At the HISS level, a two-dimensional crystal of ilmenite SnTiO3 (2 ML) shows an ionization potential (IP) of 5.38 eV.
At the HSE level, the (11-20) SrCuAs surface (space group P-6m2) (6.2 Å thin film) (remark: doubtful: this k-mesh is coarse for a metal) shows an ionization potential (IP) of 3.70 eV.
According to r2SCAN+D3(BJ), a two-dimensional crystal of TiSnS3Se (space group Pm) (1L) (remark: doubtful) has an ionization potential (IP) of 6.29 eV.
According to GGA-PBEsol, the (10-10) BeZn2STe2 surface (space group P63mc) (10.4 Å thin film) has an ionization potential (IP) of 5.02 eV.
At the BLYP+D3(BJ) level, the (111) Cs2PoI6 surface (space group Fm-3m) (6.8 Å thin film) shows an ionization potential (IP) of 5.28 eV.
At the HISS level, the (100) surface of Na2MgSnSe4 (space group I-4) (6.9 Å film) shows an ionization potential (IP) of 6.67 eV.
At the r²SCAN level, the (100) SrGaN surface (space group P4/nmm) (3.8 Å thin film) shows an ionization potential (IP) of 2.52 eV.
At the PBEsol+D3 level, a two-dimensional crystal of InGa2Te3 (space group Cm) (2 ML) shows an ionization potential (IP) of 4.78 eV.
At the HISS+SOC level, the (001) CsAgTeS3 surface (space group P21/c) (4.1 Å thin film) shows an ionization potential (IP) of 5.21 eV.
At the r²SCAN level, a (001)-oriented slab of Tl2ZrBr6 (approximately 12 Å thick, indexed in the unit cell of the ordered structure) shows an ionization potential (IP) of 6.79 eV.
According to r2SCAN+D3(BJ), a two-dimensional crystal of WMo2S5Te (space group Cm) (2 ML) (remark: doubtful) has an ionization potential (IP) of 4.52 eV.
At the r²SCAN level, the (010) CdHgZn2Te4 surface (space group Cm) (8.8 Å thin film) shows an ionization potential (IP) of 5.47 eV.
At the r2SCAN+D3(BJ) level, a two-dimensional crystal of LaI3 (space group Cmcm) (1L) shows an ionization potential (IP) of 6.31 eV.
At the GGA-PBEsol level, the (001) NaAg2Cl3 surface (space group I4/mmm) (16.4 Å thin film) shows an ionization potential (IP) of 5.57 eV.
At the GGA-PBEsol level, the (11-20) surface of Y2SSeH2 (space group P-3m1) (3.8 Å film) shows an ionization potential (IP) of 5.57 eV.
According to r2SCAN+D3(BJ), a two-dimensional crystal of Hf2ZrTiSe8 (space group C2/m) (3 ML) has an ionization potential (IP) of 5.78 eV.
At the r²SCAN level, a (11-20)-oriented slab of ScTlGeCl6 (film thickness ~10 Å, plane indexed on the ordered lattice, F replacing the outermost Cl atoms) shows an ionization potential (IP) of 6.78 eV.
According to GGA-PBEsol, the (100) Pb4SnSSe4 surface (space group I4/m) (19.1 Å thin film) has an ionization potential (IP) of 4.43 eV.
At the HISS level, the (100) Tl2ZnF4 surface (space group I4/mmm) (10.3 Å thin film) shows an ionization potential (IP) of 7.27 eV.
According to HISS, a two-dimensional crystal of Li2TeI6 has an ionization potential (IP) of 7.11 eV.
According to vdW-DF-C09, the (100) SrZnAsF surface (space group P4/nmm) (8.1 Å thin film) has an ionization potential (IP) of 3.51 eV.
At the r²SCAN level, the (100) Sr4Sb2O surface (space group I4mm) (4.9 Å thin film) shows an ionization potential (IP) of 2.53 eV.
At the mBEEF level, a two-dimensional crystal of Bi2OS2 shows an ionization potential (IP) of 5.73 eV.
According to HSE, a (110)-oriented slab of Cs2LiFeCl6 (around 14 Å in thickness) (remark: not the ground state) has an ionization potential (IP) of 7.64 eV.